{"compound": "Ba₃Rh₂Ga₉", "space_group": "#71", "method": "r2SCAN", "resistivity times mean free path along worst axis [×10⁻¹⁶ Ω m²]": 57.7}
{"compound": "Pr₂Pd₂Cd", "space_group": "#127", "method": "r2SCAN", "resistivity times mean free path along worst axis [×10⁻¹⁶ Ω m²]": 18.9}
{"compound": "TaNbNiPd", "space_group": "#99", "method": "r2SCAN", "resistivity times mean free path along worst axis [×10⁻¹⁶ Ω m²]": 17.6}
{"compound": "BaCaNi₃Ge₂", "space_group": "#51", "method": "r2SCAN", "resistivity times mean free path along worst axis [×10⁻¹⁶ Ω m²]": 130}
{"compound": "ZrVCo", "space_group": "#74", "method": "r2SCAN", "resistivity times mean free path along worst axis [×10⁻¹⁶ Ω m²]": 12.8}
{"compound": "TaMo", "space_group": "P4/nmm", "method": "r2SCAN", "resistivity times mean free path along worst axis [×10⁻¹⁶ Ω m²]": 13.5}
{"compound": "Ba2Pd2Al", "space_group": "Fdd2", "method": "r2SCAN", "resistivity times mean free path along worst axis [×10⁻¹⁶ Ω m²]": 43.1}
{"compound": "Y₃Ni₂AuIn₃", "space_group": "#189", "method": "r2SCAN", "resistivity times mean free path along worst axis [×10⁻¹⁶ Ω m²]": 31.1}
{"compound": "Zr₂RhAu₆", "space_group": "#12", "method": "r2SCAN", "resistivity times mean free path along worst axis [×10⁻¹⁶ Ω m²]": 27.2}
{"compound": "PdPtBi₆", "space_group": "#12", "method": "r²SCAN+rVV10", "resistivity times mean free path along worst axis [×10⁻¹⁶ Ω m²]": 24.5}
{"compound": "LaFe₆Si₆", "space_group": "#191", "method": "r2SCAN", "resistivity times mean free path along worst axis [×10⁻¹⁶ Ω m²]": 39.9}
{"compound": "TiRuIrPt", "space_group": "#47", "method": "r2SCAN", "resistivity times mean free path along worst axis [×10⁻¹⁶ Ω m²]": 9.69}